r²SCAN on r²SCAN+rVV10 geometries run on clean Cu2O(111) slab, C atom (in C2H5Zn; bonded to 2 H, C and Zn) of reacted ZnEt2 (split into C2H5Zn (on Cu and O) and C2H5O (with O from the slab, with no bond to the surface)), 0.81 nm⁻² coverage (remark: another termination may be more stable; the surface is metastable, as it has a lower form; includes a rearrangement of the slab; other products may be lower) finished: initial-state Bader charge of C (no core hole) = -0.22 e, Bader charge of C with the core hole (hole charge included) = -1.10 e, gain in QTAIM electron population of the adsorbate due to the core hole (exaggerates the charge transfer) = 0.26
r²SCAN on r²SCAN+rVV10 geometries run on Ru(0001) surface with a monolayer of hydrogen adsorbed at fcc hollow sites, C atom (bonded to 2 H, N and C; one of 2 alike) of intact adsorbed SiH3(NEt2), 0.99 nm⁻² coverage finished: initial-state Bader charge of C (no core hole) = 0.32 e, Bader charge of C with the core hole (hole charge included) = -0.75 e, gain in QTAIM electron population of the adsorbate due to the core hole (exaggerates the charge transfer) = 0.44
r²SCAN on r²SCAN+rVV10 geometries run on uncovered (111) face of aluminum, C atom (in C5O5W; bonded to O and W; one of 5 alike) of the adsorbed product of the step W(CO)6 → W(CO)5* + CO*, 0.91 nm⁻² coverage (remark: the product may have lower forms) finished: initial-state Bader charge of C (no core hole) = 0.74 e, Bader charge of C with the core hole (hole charge included) = 0.09 e, gain in QTAIM electron population of the adsorbate due to the core hole (exaggerates the charge transfer) = 0.95
r²SCAN on r²SCAN+rVV10 geometries run on clean cubic TaN(100) in a distorted geometry, C atom (bonded to 3 H and N; one of 6 alike) of intact adsorbed SiH(NMe2)3, 0.65 nm⁻² coverage (remark: the thin slab distorts; the surface is metastable, as it has a lower form; the hole is probably overscreened in this small cell; a charge-transfer final state, so the main line may lie higher) finished: Bader charge of C with the core hole (hole charge included) = -0.78 e, gain in QTAIM electron population of the adsorbate due to the core hole (exaggerates the charge transfer) = 0.68
r²SCAN on r²SCAN+rVV10 geometries run on amorphous Si3N4 slab terminated by NH2 (4.3 nm⁻²) and NH (4.3 nm⁻²), C atom (in a molecule with no bond to the surface; bonded to H, O and 2 C) of intact adsorbed iPrOH, 0.86 nm⁻² coverage (remark: one small patch, and a learned potential made the glass; the surface is metastable, as it has a lower form) finished: initial-state Bader charge of C (no core hole) = 0.55 e, Bader charge of C with the core hole (hole charge included) = -0.55 e, gain in QTAIM electron population of the adsorbate due to the core hole (exaggerates the charge transfer) = 0.08
r²SCAN run on 4H-silicon carbide, Ge–F defect pair (Ge_Si–F_C), 4H polytype, +3 charge state, C site with 4 Si neighbors at 1.88–1.90 Å and Si site with 4 C neighbors at 1.89–1.90 Å finished: Bader partial charge q on one carbon atom lying 2.3 Å from the defect center = -2.38 e, 2-atom average of the C net atomic charge (Bader) at 2.4 Å from the defect center = -2.38 e, Bader partial charge q on one silicon atom lying 2.6 Å from the defect center = 2.83 e, 2-atom average of the Si net atomic charge (Bader) at 2.8 Å from the defect center = 2.71 e, 2-atom average of the C net atomic charge (Bader) at 3.2 Å from the defect center = -2.76 e, 2-atom average of the C net atomic charge (Bader) at 3.3 Å from the defect center = -2.75 e
r²SCAN on r²SCAN+rVV10 geometries run on clean Si(100)-p(2×2) with buckled dimers, C atom (in C8H21N2Si; bonded to N and 3 C; C-N 1.48 Å, C-C 1.53 Å) of reacted SiH2(NHtBu)2 (split into C8H21N2Si (on Si) and H (on Si)), 0.42 nm⁻² coverage (remark: other products may be lower) finished: initial-state Bader charge of C (no core hole) = 0.44 e, Bader charge of C with the core hole (hole charge included) = -0.69 e, gain in QTAIM electron population of the adsorbate due to the core hole (exaggerates the charge transfer) = 0.28
r²SCAN on r²SCAN+rVV10 geometries run on α-cristobalite SiO2(101) with 2.4 OSiMe3 and 2.4 OH per nm², C atom (in a molecule with no bond to the surface; bonded to 2 C; one of 2 alike) of intact adsorbed 3-hexyne, coverage 0.61 per nm² (remark: one of several forms of this termination; at best metastable, as a reacted form is lower) finished: initial-state Bader charge of C (no core hole) = -0.01 e, Bader charge of C with the core hole (hole charge included) = -1.29 e, gain in QTAIM electron population of the adsorbate due to the core hole (exaggerates the charge transfer) = 0.10